Within SG4, Cd3Zn2Te4Se [Cm] (at 3 GPa) is found to have a hole effective mass (harmonic mean over directions) of 0.167 m0.
Within PBEsol, Bi2Ge2O7 [Fd-3m] ([001] axis strained by +2.4%, remaining dimensions unchanged) (remark: doubtful) is found to have a hole effective mass (harmonic mean over directions) of 2.614 m0.
gallium(II) sulfide [R-3m] (-1% (10-10) biaxial strain) was studied in r²SCAN+D3(BJ), where its hole effective mass (harmonic mean over directions) equals 0.436 m0, its strain-induced change in total energy equals 1.480 meV atom⁻¹ and its average in-plane stress (tensile positive) equals -0.950 GPa.
Within r²SCAN, thortveitite-type magnesium pyroarsenate (-1% uniaxial deformation along [010]) (remark: doubtful) is found to have a hole effective mass (harmonic mean over directions) of 1.367 m0.